[HSE] rock-salt tin(II) telluride, Se_Sn, 1 out of 16 (remark: doubtful: it includes the strain energy of another functional's geometry): ΔE_sub = 2.09 eV
[SG4] La5P4S [#12], B_P (site 1 of 2), 1 out of 12 (remark: doubtful: it includes the strain energy of another functional's geometry): ΔE_sub = 4.43 eV
[r²SCAN] nickel orthovanadate (Ni3V2O8) [#64], Zn_V, 1 out of 4: ΔE_sub = 6.97 eV
[r²SCAN] GaB4P5 [Imm2], Si substituting for B (site 1 of 2), 1 in 12: ΔE_sub = 1.62 eV
[PET-OMat-S (machine-learned potential)] CaPd4Sn2 [#140], Cu_Pd, 1 out of 16: ΔE_sub = 0.55 eV
[PET-OMAD-S (machine-learned potential)] Zr4GaSb [#124], Zn_Ga, 1 out of 4: ΔE_sub = 1.06 eV
[r²SCAN] kyanite (Al2SiO5) [P-1], Bi substituting for Al (site 4 of 4), 1 in 8 (remark: doubtful: the cell isn't fully relaxed): ΔE_sub = 7.86 eV
[PET-OMat-S (machine-learned potential)] L12 NbRu3, Ir_Ru, 1 out of 24: ΔE_sub = -0.79 eV
[r²SCAN] Al6P5As [#21], Zn_Al (next to 1 As and 3 P), 1 out of 24: ΔE_sub = 1.75 eV
[vdW-DF2] orthorhombic iron disilicide, Cr_Fe (site 2 of 2), 1 out of 8: ΔE_sub = 1.26 eV
[r²SCAN+D3(BJ)] alpha-magnesium nitride, Pd_Mg, 1 out of 24: ΔE_sub = 4.14 eV
[LDA] Ga2AlN2P [P3m1], Sn substituting for Ga (next to 4 N), 1 in 8 (remark: doubtful: it includes the strain energy of another functional's geometry): ΔE_sub = 2.00 eV
[r²SCAN] Ti4NbNi3Ge4 [#6], Pd_Ni (3-fold site), 1 out of 6: ΔE_sub = -0.24 eV
[SevenNet-0 (machine-learned potential)] Nb2Pt3 [#12], Ag_Pt (next to 8 Nb and 4 Pt), 1 out of 21: ΔE_sub = 1.79 eV
[HSE] Hf4Zr3Ti [#31], Sc_Zr (site 1 of 2), 1 out of 12: ΔE_sub = -0.13 eV
[LDA] NaH2I [P21/m], Te substituting for I, 1 in 8 (remark: doubtful: it includes the strain energy of another functional's geometry): ΔE_sub = 3.06 eV
[LAK] B2 NiAl [Pm-3m], Ru substituting for Ni, 1 in 16 (remark: doubtful: it includes the strain energy of another functional's geometry): ΔE_sub = -0.37 eV
[rVV10] Ta2WMoSe8 [P1], S substituting for Se (site 7 of 8), 1 in 16: ΔE_sub = -0.70 eV
[GGA-PBEsol] cadmium oxide (CdO) [#225], S_O, 1 out of 16: ΔE_sub = 1.74 eV
[r²SCAN] beta′-molybdenum(VI) oxide, Hf_Mo (site 2 of 2), 1 out of 8 (remark: doubtful): ΔE_sub = -0.37 eV
[GGA-PBEsol] Zr3PtPd2Al3 [#157], Cu_Pd, 1 out of 6: ΔE_sub = 0.96 eV
[mBEEF] Heusler LiRhGa2, Ir_Rh, 1 out of 8 (remark: doubtful: it includes the strain energy of another functional's geometry): ΔE_sub = 0.30 eV
[LDA] SC16 GaAs [Pa-3], Cl substituting for As, 1 in 16 (remark: doubtful: it includes the strain energy of another functional's geometry): ΔE_sub = -0.12 eV
[PET-OMat-S (machine-learned potential)] ZrTiAs2 [#186], Mo_Ti, 1 out of 8: ΔE_sub = 2.09 eV
[SevenNet-0 (machine-learned potential)] tistarite (titanium(III) oxide), Al_Ti, 1 out of 16: ΔE_sub = 0.13 eV
[GGA-PBEsol] cadmium diphosphide (CdP2) [#33], Sc_Cd, 1 out of 16: ΔE_sub = -0.52 eV
[r²SCAN+SOC] Rh3Si [#140], In_Si, 1 out of 8: ΔE_sub = 2.00 eV
[r²SCAN] titanite-type CaGe2O5 [#15], Nb_Ge (6-fold site), 1 out of 8: ΔE_sub = -2.58 eV
[GGA-PBEsol] Ag3In2GaSe6 [#5], Pb_In (site 1 of 3), 1 out of 4: ΔE_sub = 1.04 eV
[r²SCAN] Hf3Zr2TiN6 [P-3m1], S substituting for N (site 2 of 3), 1 in 24 (remark: doubtful): ΔE_sub = 2.65 eV
[PET-OMat-S (machine-learned potential)] TiSi2-type RuAl2, Nb_Ru, 1 out of 8: ΔE_sub = 2.02 eV
[GGA-PBEsol] MgZnO2 [Cmmm], N substituting for O (site 3 of 4), 1 in 12: ΔE_sub = 4.71 eV